single-layer SnSe2 capped with an oppositely oriented CdCl2 monolayer in the AbC AcB arrangement (stacking sequence read from the bottom up, capital letters denote anions, lattice-matched by strain) was studied in r²SCAN+rVV10 (remark: not checked against measurements), where its interlayer spacing between the facing atomic planes equals 3.132 Å, its electrostatic potential step (vacuum above minus below) equals 64.6 mV, its interlayer shear mode of rigid layers equals 14.9 cm-1, its interlayer breathing mode of rigid layers equals 28.8 cm-1 and its electron transfer from the lower layer to the upper equals -1.90 ×10¹² cm⁻².

a parallel bilayer of Bi2Te3 in AbCaB AbCaB stacking (stacking listed bottom to top, anions in uppercase) was studied in r²SCAN+rVV10, where its interlayer spacing between the facing atomic planes equals 3.222 Å, its interlayer shear mode of rigid layers equals 8.5 cm-1 and its interlayer breathing mode of rigid layers equals 17.3 cm-1.

a two-layer slab of CdI2-type ZnI2 stacked parallel as AbC AbC (stacking listed bottom to top, anions in uppercase) was studied in r²SCAN+rVV10, where its interlayer spacing between the facing atomic planes equals 3.580 Å and its interlayer breathing mode of rigid layers equals 23.5 cm-1.

a bilayer of GaSe-type GaInS2 (S-In-Ga-S from the bottom) on SnS2 in AbC AccA stacking (stacking sequence read from the bottom up, capital letters denote anions, lattice-matched by strain) was studied in r²SCAN+rVV10 (remark: not checked against measurements), where its interlayer spacing between the facing atomic planes equals 3.074 Å, its electrostatic potential step (vacuum above minus below) equals 448.9 mV, its interlayer shear mode of rigid layers equals 16.8 cm-1, its interlayer breathing mode of rigid layers equals 30.3 cm-1 and its electron transfer from the lower layer to the upper equals -0.81 ×10¹² cm⁻².

Within rev-vdW-DF2, a bilayer of WSiGeN4 (N-Ge-N-W-N-Si-N from the bottom) on WSiGeN4 (N-Si-N-W-N-Ge-N from the bottom) in AbBcBbA BcCaCcB stacking (stacking listed bottom to top, anions in uppercase) (remark: not checked against measurements) is found to have an interlayer spacing between the facing atomic planes of 2.901 Å, an electrostatic potential step (vacuum above minus below) of 81.2 mV, an interlayer shear mode of rigid layers of 14.0 cm-1, an interlayer breathing mode of rigid layers of 24.7 cm-1 and a mean electrostatic potential at the upper layer's atoms minus the lower's of 80.3 mV.

Within r²SCAN+rVV10, bilayer WSSe with the Se–Se interface (S–W–Se/Se–W–S) and AbA BcB stacking (anion sites in capitals, lowest plane first, at a biaxial strain of +4%) (remark: not checked against measurements) is found to have an interlayer spacing between the facing atomic planes of 3.277 Å, an electrostatic potential step (vacuum above minus below) of -48.9 mV, an interlayer shear mode of rigid layers of 15.0 cm-1, an interlayer breathing mode of rigid layers of 26.1 cm-1, a splitting of the top two valence bands at K of 57 meV and a mean electrostatic potential at the upper layer's atoms minus the lower's of -48.1 mV.

Within r²SCAN+rVV10, a parallel bilayer of boron phosphide in Ab Bc stacking (stacking listed bottom to top, anions in uppercase) is found to have an interlayer spacing between the facing atomic planes of 3.740 Å, an interlayer shear mode of rigid layers of 28.6 cm-1 and an interlayer breathing mode of rigid layers of 65.9 cm-1.

Within optB86b-vdW, a bilayer of ZrSSe (S-Zr-Se from the bottom) on SnSe2 in AbC AcB stacking (sites lettered from the bottom, anions in capitals, strained to a common lattice) (remark: not checked against measurements; sensitive to the choice of valence shells) is found to have an interlayer spacing between the facing atomic planes of 3.062 Å.

an antiparallel ZnBr2 bilayer built from CdI2-type layers, AbC AcB stacked (stacking listed bottom to top, anions in uppercase) was studied in DFT (LDA) (remark: not checked against measurements), where its interlayer spacing between the facing atomic planes equals 3.149 Å, its electrostatic potential step (vacuum above minus below) equals 7.2 mV, its interlayer shear mode of rigid layers equals 13.7 cm-1, its interlayer breathing mode of rigid layers equals 28.3 cm-1 and its mean electrostatic potential at the upper layer's atoms minus the lower's equals 7.5 mV.

Within r²SCAN+rVV10, a parallel GaSe-type InS/ZrSe2 heterobilayer (InS on top) in AbC/AbbA stacking (stacking sequence read from the bottom up, capital letters denote anions, lattice-matched by strain) (remark: not checked against measurements) is found to have an interlayer spacing between the facing atomic planes of 3.038 Å, an electrostatic potential step (vacuum above minus below) of -2.7 mV, an interlayer shear mode of rigid layers of 15.9 cm-1, an interlayer breathing mode of rigid layers of 28.6 cm-1 and an electron transfer from the lower layer to the upper of 0.45 ×10¹² cm⁻².

a bilayer of α-In2Se3-type Ga2Te3 (fourfold side up) on α-In2Se3-type Ga2Te3 (fourfold side down) in AbBcA CaBbC stacking (sites lettered from the bottom, anions in capitals) was studied in optB86b-vdW (remark: not checked against measurements; rough, as the gap is nearly or fully closed; a layer's own planes slip at some shifts, so it may keep its form only by symmetry; sensitive to the choice of valence shells), where its interlayer spacing between the facing atomic planes equals 3.154 Å.

Within DFT (LDA), single-layer ZrS2 capped with an oppositely oriented MgCl2 monolayer in the AbC AcB arrangement (stacking sequence read from the bottom up, capital letters denote anions, lattice-matched by strain) (remark: not checked against measurements) is found to have an interlayer spacing between the facing atomic planes of 2.912 Å, an electrostatic potential step (vacuum above minus below) of 122.2 mV, an interlayer shear mode of rigid layers of 21.3 cm-1 and an interlayer breathing mode of rigid layers of 43.4 cm-1.

Within DFT (LDA), bilayer ZnBr2 on PtSe2 (CdI2-type, parallel, AbC AbC) (stacking sequence read from the bottom up, capital letters denote anions, lattice-matched by strain) (remark: not checked against measurements) is found to have an interlayer spacing between the facing atomic planes of 2.999 Å, an electrostatic potential step (vacuum above minus below) of 289.2 mV, an interlayer shear mode of rigid layers of 15.6 cm-1 and an interlayer breathing mode of rigid layers of 25.4 cm-1.

a parallel bilayer of CdI2-type CaCl2 in AbC AbC stacking (sites lettered from the bottom, anions in capitals) was studied in r²SCAN+rVV10, where its interlayer spacing between the facing atomic planes equals 2.969 Å, its interlayer shear mode of rigid layers equals 20.1 cm-1 and its interlayer breathing mode of rigid layers equals 38.6 cm-1.

a bilayer of GaSe-type Ga2SSe (Se-Ga-Ga-S from the bottom) on HfS2 in AbC AbbA stacking (stacking sequence read from the bottom up, capital letters denote anions, lattice-matched by strain) was studied in optB86b-vdW (remark: not checked against measurements; sensitive to the choice of valence shells), where its interlayer spacing between the facing atomic planes equals 3.079 Å.

Within DFT (LDA), a bilayer of H-WSTe (S-W-Te from the bottom) in AbA BcB stacking (sites lettered from the bottom, anions in capitals) (remark: not checked against measurements) is found to have an interlayer spacing between the facing atomic planes of 3.062 Å, an electrostatic potential step (vacuum above minus below) of 2429.2 mV, an interlayer shear mode of rigid layers of 19.3 cm-1 and an interlayer breathing mode of rigid layers of 27.2 cm-1.